First-principles data

perovskite BaZrO3 with 1 Ca for Ba in 8 formula units, stress-free, space group Pm, pseudocubic axes a ≤ b ≤ c, single domain at 0 K and fixed strain
functional: PBEsol
remark: not checked against measurements; the cell is polar, so this may be a frozen ferroelectric's response
large-signal permittivity along a over ±1 MV/cm: 52.6
dielectric polarisation induced along a by a 1 MV cm⁻¹ field: 4.57 μC/cm2
energy-storage density W at E = 1 MV/cm (E ∥ a): 2.28 J/cm³

the reaction SiCl(CH3)2* → SiClCH3* + CH3* on Ni(111)
functional: rev-vdW-DF2
remark: this method missed its lab check
ETS − EIS, with the adsorbed reactant as initial state: 0.51 eV

formation of C* and CCCCC* from open-chain C6* on the Si-terminated CoSi2(111) slab, chain-C6: a chain of bare carbon atoms
functional: harmonic transition-state theory on r2SCAN+rVV10//rev-vdW-DF2
remark: the same calculation in rev-vdW-DF2 missed its lab check on barriers; the surface itself rearranges
base-10 logarithm of the forward reaction rate constant in s⁻¹ at 200 °C: -1.1
base-10 logarithm of the forward reaction rate constant in s⁻¹ at 300 °C: 1.4
base-10 logarithm of the forward reaction rate constant in s⁻¹ at 400 °C: 3.2

formation of CuH2Cl from CuCl and H2 by gas-phase oxidative addition
functional: ωB97M-V//ωB97X-D3(BJ)
remark: this method missed its lab check on transition metals' reaction enthalpies; a species has a lower, rearranged form; a species is a high-lying triplet, not what would really form
enthalpy change from reactants to products at 298 K: 266.5 kJ/mol
Gibbs free energy of reaction at 100 °C and 1 bar: 295.8 kJ/mol
Gibbs free energy of reaction at 200 °C and 1 bar: 304.1 kJ/mol
Gibbs free energy of reaction at 300 °C and 1 bar: 312.5 kJ/mol
Gibbs free energy of reaction at 400 °C and 1 bar: 320.9 kJ/mol

oxygen-vacancy–hydrogen complex near the amorphous SiO2/amorphous InGaZnO4 interface (model no. 2), z = 0.4 Å into amorphous SiO2, with z = 0 at interface 1
functional: r2SCAN
remark: one site in one model; includes a wider rearrangement of the stack; the passivant doesn't stay bonded at the defect; an unsure charge correction; its depth differs with its charge; not checked against measurements
Eb(H) referenced to H interstitial 5.0 Å inside a-SiO2, bound > 0, EF = EV of a-InGaZnO4: 1.58 eV

indium gallium zinc oxide (P2/m), defect pair of a Si substitutional on Ga and an In monovacancy (Si_Ga–V_In), Ga and Zn ordered in rows, charge -1, spin 1/2, on the In site with 6 O at a mean 2.19 Å, about C1 symmetry, nucleus: In with 6 O at 2.13 to 2.23 Å, 5.1 Å from the atom with the most spin
functional: HSE06
integrated spin magnetization in the atom's Voronoi volume: 0.000 electrons

CH3NCH(a) → CH3N(a) + CH(a), CoAl(110), Al/Co termination
functional: r2SCAN+rVV10//rev-vdW-DF2
remark: not checked against measurements; the slab's lower magnetic state isn't used
ΔEr (each adsorbed species calculated separately): -0.20 eV

antipolar orthorhombic Pbca HfO2 with a titanium cation fraction of 6.25%, Hf30Ti2O64 SQS supercell, one configuration, matched to the polar phase's (111) plane at -3% biaxial strain, own lowest-energy orientation
functional: HSE06 on r2SCAN+rVV10 geometries
remark: not checked against measurements
ΔE vs. polar Pca21 film: -27.3 meV per formula unit

[Si(C6H4O2)2(OH)2]2− in water, octahedral, singlet, ligand bound by 4 phenolic O; ligand, in any protonation state: catecholate
functional: ωB97M-V/SMD//B3LYP-D4 with no outer waters
E(HOMO): -7.276 eV
energy of the lowest unoccupied molecular orbital (which may be diffuse): 1.005 eV
continuum solvation energy: -750.2 kJ/mol
dipole moment about the center of mass: 7.31 D

clean InP(110) surface, reaction Si (adatom) + In (top layer) → Si (top layer) + In (adatom) (incorporation of an adatom), 1.47 nm² surface cell
functional: r2SCAN+rVV10
mean adatom–host bond distance for silicon: 2.51 angstrom
mean silicon–host bond length with silicon in the outermost layer: 2.42 angstrom

decomposition of surface-bound CH2OH to CH2* and OH* on Ru/Si-terminated CsCl-type RuSi (110)
functional: RPBE//rev-vdW-DF2
remark: not checked against measurements
ΔEr (each adsorbed species calculated separately): -0.42 eV

amorphous In-Ga-Zn oxide (In:Ga:Zn = 2:2:1), O atom (bonded to 2 In, 1 Ga and 1 Zn at 1.83 to 2.47 Å), defect-free, quenched sample 8
functional: LAK on r2SCAN geometries
remark: such values missed their lab check; a learned potential made the glass
C_Q(¹⁷O): 3.96 MHz